Calculated properties

(101̄0) InPd₂Sr surface [#194], thickness t = 4.0 Å
functional: MS1
remark: doubtful
density of states within about 0.2 eV of the Fermi level: 0.520 states/eV per atom

Au₄Y [#12]
functional: HSE06
density of states within about 0.2 eV of the Fermi level: 0.235 states/eV per atom

InNi₂Y [#166]
functional: HLE17
density of states within about 0.2 eV of the Fermi level: 0.625 states/eV per atom
mean Fermi velocity: 4.966 10⁵ m/s

(112̄0) SnTi₂N surface [#194], thickness t = 4.7 Å
functional: HSE06
density of states within about 0.2 eV of the Fermi level: 0.441 states/eV per atom

InNi₃ [#194]
functional: PBEsol+SOC
density of states within about 0.2 eV of the Fermi level: 1.149 states/eV per atom
largest spin moment on one atom: 0.163 μB
largest orbital moment on one atom, in size: 0.013 μB

(100) WZr₂Ge₂ surface [#127], thickness t = 10.2 Å
functional: HSE06
density of states within about 0.2 eV of the Fermi level: 0.584 states/eV per atom

(100) Ni₅Ir surface [#12], thickness t = 15.0 Å
functional: r2SCAN
density of states within about 0.2 eV of the Fermi level: 1.008 states/eV per atom
spin polarisation near the Fermi level: -65.33 %
largest spin moment on one atom: 0.982 μB

Ni₂ScP₂ [#139]
functional: r2SCAN+rVV10
density of states within about 0.2 eV of the Fermi level: 0.279 states/eV per atom

SrMgPtGa2 [Imm2], (100) surface, 8.7 Å film
functional: LDA
density of states within about 0.2 eV of the Fermi level: 0.664 states/eV per atom

(100) Rh₄Cr₃ surface [#139], thickness t = 3.9 Å
functional: PBEsol
density of states within about 0.2 eV of the Fermi level: 1.549 states/eV per atom

(100) Al₅Co₂Hf surface [#139], thickness t = 7.9 Å
functional: HSE06
density of states within about 0.2 eV of the Fermi level: 0.480 states/eV per atom

(112̄0) Sn₆Cu₅Au surface [#148], thickness t = 10.8 Å
functional: vdW-DF-cx
density of states within about 0.2 eV of the Fermi level: 0.439 states/eV per atom